Simulation summary

LiSiBO4 (space group I-4), at 600 K | r²SCAN | phonon thermal conductivity: 12 W/m·K | lattice thermal conductivity κ_pure of isotopically pure material: 12 W/m·K | lattice thermal conductivity at a grain size of 100 nm: 9.2 W/m·K | lattice thermal diffusivity: 3.3 mm²/s | heat capacity at constant volume (C_v): 3.65 MJ/(m³ K) | anharmonic linewidth/frequency (heat-capacity-weighted, %): 2.1